Computed values

Within r2SCAN, Mn2FeOsSi8 in I4/mmm is found to have a V/N of 13 A^3/atom. Within SCAN, rhombohedral barium bismuthate is found to have a calculated lowest direct band-gap energy E_dir of 1.477 eV. VRuPtPd in Pmmm was studied in PBEsol, where its bulk modulus K equals 275 GPa. Within PBEsol, YBiV2O8 in I-4m2 is found to have a ΔEf of -2.6 eV per atom.